First-principles data

LiTi3S6 (P-3m1) by r2SCAN+rVV10 → modulus of rigidity (G) 35 GPa, tensile modulus 85 GPa
IrB26N27 (Cm) by r2SCAN+rVV10 → modulus of rigidity (G) 94 GPa, tensile modulus 231 GPa
Sc3SiC (P4/mbm) by DFT-r2SCAN → modulus of rigidity (G) 88 GPa, tensile modulus 210 GPa
V4SrRb2O12 (P4/nbm) by r2SCAN+U → modulus of rigidity (G) 23 GPa, tensile modulus 59 GPa
Zr2H3 (P42/mcm) by DFT-r2SCAN → modulus of rigidity (G) 53 GPa, tensile modulus 141 GPa
IrSr3 (R-3) by r2SCAN+rVV10 → modulus of rigidity (G) 6 GPa, tensile modulus 16 GPa
magnesium antimonate (Pbcn) by DFT-r2SCAN → modulus of rigidity (G) 81 GPa, tensile modulus 205 GPa
MnLi2Si4O10 (P-1) by DFT-r2SCAN → modulus of rigidity (G) 33 GPa, tensile modulus 80 GPa
AlPtTi (P63/mmc) by DFT-PBEsol → modulus of rigidity (G) 49 GPa, tensile modulus 135 GPa
Mn2CuTe4 (Fd-3m) by DFT-r2SCAN → modulus of rigidity (G) 19 GPa, tensile modulus 50 GPa
Ir2Th2Si (C2/c) by DFT-r2SCAN → modulus of rigidity (G) 36 GPa, tensile modulus 99 GPa
Bi2CoTcO6 (C2/c) by r2SCAN+U → modulus of rigidity (G) 54 GPa, tensile modulus 140 GPa
AlPt4Fe3 (Pmmm) by DFT-r2SCAN → modulus of rigidity (G) 82 GPa, tensile modulus 218 GPa
DyTlTe4 (P4/nbm) by r2SCAN+rVV10 → modulus of rigidity (G) 21 GPa, tensile modulus 52 GPa
GaSr2O3Br (P4/nmm) by DFT-r2SCAN → modulus of rigidity (G) 31 GPa, tensile modulus 75 GPa
matlockite-type SrClF (P4/nmm) by DFT-r2SCAN → modulus of rigidity (G) 28 GPa, tensile modulus 71 GPa
CuAu3 (I4/mmm) by DFT-r2SCAN → modulus of rigidity (G) 17 GPa, tensile modulus 50 GPa
La2Au3Sb (Pmm2) by r2SCAN+rVV10 → modulus of rigidity (G) 27 GPa, tensile modulus 74 GPa
PtNb2Te6 (C2/m) by r2SCAN+rVV10 → modulus of rigidity (G) 17 GPa, tensile modulus 43 GPa
PdMgDy (P-62m) by DFT-r2SCAN → modulus of rigidity (G) 18 GPa, tensile modulus 50 GPa
Cu2LaGe2 (I4/mmm) by DFT-r2SCAN → modulus of rigidity (G) 57 GPa, tensile modulus 143 GPa
AlCrNb (Amm2) by DFT (LDA) → modulus of rigidity (G) 91 GPa, tensile modulus 236 GPa
Al3Hf5C (P63/mcm) by r2SCAN+rVV10 → modulus of rigidity (G) 84 GPa, tensile modulus 205 GPa
chalcopyrite zinc tin antimonide by r2SCAN+rVV10 → modulus of rigidity (G) 27 GPa, tensile modulus 69 GPa